SiH3(NMe2) adsorbed on bare β-Ga2O3(010) (molecular adsorption, coverage 0.73 nm⁻²) was studied in rev-vdW-DF2//r2SCAN+rVV10 (remark: not checked against measurements; the surface is metastable, as it has a lower form; at best metastable, as a reacted form is lower in r2SCAN+rVV10), where its adsorption energy E_ads (negative = exothermic) equals -2.18 eV.
TaCl5 adsorbed on a free monolayer of h-BN (coverage 0.74 per nm², intact) was studied in HSE06-D3//r2SCAN+rVV10 (remark: not checked against measurements), where its adsorption energy E_ads (negative = exothermic) equals -0.58 eV.
Within r2SCAN+rVV10, SiH2(NMe2)2 adsorbed on bare CoSi2(111), ending in a Si-Co-Si trilayer (molecular adsorption, coverage 0.91 nm⁻²) (remark: not checked against measurements; partly dissociated, with a bond stretched by over 18%) is found to have an adsorption energy E_ads (negative = exothermic) of -2.41 eV.
HCl adsorbed on H-terminated 4H-SiC(0001̄), with one H on each top C atom (molecular adsorption, coverage 1.02 nm⁻²) was studied in RPBE-D3//r2SCAN+rVV10 (remark: not checked against measurements), where its adsorption energy E_ads (negative = exothermic) equals -0.21 eV.
Si₃H₈ adsorbed on the α-cristobalite SiO₂ (101) surface (4.9 single silanols nm⁻²) (molecular adsorption, coverage 0.61 nm⁻²) was studied in RPBE-D3//r2SCAN+rVV10 (remark: the same calculation in r2SCAN+rVV10 missed its lab check), where its adsorption energy E_ads (negative = exothermic) equals -0.41 eV.
adsorbed H₂O on Ir(211) was studied in RPBE//rev-vdW-DF2 (remark: the same calculation in rev-vdW-DF2 missed its lab check), where its E_ads (negative if bound) equals -0.29 eV.
Within HSE06-D3//r2SCAN+rVV10, CO/AlN(0001) with NH₂ and NH₃ on the top-layer Al atoms in a 3:1 ratio (molecular adsorption, coverage 1.00 nm⁻²) (remark: not checked against measurements; the slab has an unscreened polarization field) is found to have an adsorption energy E_ads (negative = exothermic) of -0.15 eV.
SiMeCl3 adsorbed on fluorinated α-Al2O3(0001), with 15.3 bridging F per nm² (coverage 0.73 per nm², intact) was studied in HSE06-D3//r2SCAN+rVV10 (remark: not checked against measurements), where its adsorption energy E_ads (negative = exothermic) equals -0.45 eV.
the ZrCl₄/In₀.₅Ga₀.₅As(110) adsorption system with a bare substrate (molecular adsorption, coverage 0.69 nm⁻²) was studied in r2SCAN+rVV10 (remark: this method missed its lab check; the alloy is an ordered stand-in), where its adsorption energy E_ads (negative = exothermic) equals -1.32 eV.
Within r2SCAN+rVV10, WCl₅ on the rutile SnO₂(110) facet, hydroxylated with 4.7 terminal and 4.7 bridging OH per nm² (molecular adsorption, coverage 0.78 nm⁻²) (remark: not checked against measurements; the gap nearly closes, so it's sensitive to the cell and method; depends on the slab's thickness; a bond of the surface opens) is found to have an adsorption energy E_ads (negative = exothermic) of -2.24 eV.
Within r2SCAN+rVV10//rev-vdW-DF2, an HEtCp molecule adsorbed on the (0001) surface of cobalt (EtCpH: 1-ethylcyclopentadiene) (remark: the same calculation in rev-vdW-DF2 missed its lab check) is found to have an E_ads (negative if bound) of -1.93 eV and an E_f (vs. CH₄(g), H₂(g)) of 6.09 eV.
Within ωB97M-V//r2SCAN+rVV10, N₂ adsorbed on Cl-terminated Si(100)-(2×1) with one Cl per dimer atom (molecular adsorption, coverage 0.85 nm⁻²) (remark: not checked against measurements) is found to have an adsorption energy E_ads (negative = exothermic) of -0.10 eV.
the Mo(C₆H₆)₂/TiN(100) adsorption system with a bare substrate (molecular adsorption, coverage 0.86 nm⁻²) was studied in vdW-DF2 (remark: the same calculation in r2SCAN+rVV10 missed its lab check), where its adsorption energy E_ads (negative = exothermic) equals -0.60 eV.
H2 adsorbed on hydroxylated wurtzite ZnO(0001), with 5.6 bridging OH per nm² (coverage 0.92 per nm², intact) was studied in HSE06-D3//r2SCAN+rVV10 (remark: not checked against measurements; the slab has an unscreened polarization field), where its adsorption energy E_ads (negative = exothermic) equals -0.10 eV.
Within rev-vdW-DF2, BH₃ adsorbed on Mo(110) with an B precoverage of 23.2 nm⁻² (surface cell area 1.12 nm²) (remark: this method missed its lab check on clean surfaces) is found to have an E_ads (negative if bound) of -2.00 eV and a ΔΔE_ads vs. clean surface (positive = weaker binding) of 0.97 eV.
Ru(PF₃)₅ adsorbed on Ru(0001) with an O precoverage of 7.5 nm⁻² (surface cell area 1.59 nm²) was studied in r2SCAN+rVV10//rev-vdW-DF2 (remark: the same calculation in rev-vdW-DF2 missed its lab check on clean surfaces), where its E_ads (negative if bound) equals -0.98 eV and its ΔΔE_ads vs. clean surface (positive = weaker binding) equals -0.20 eV.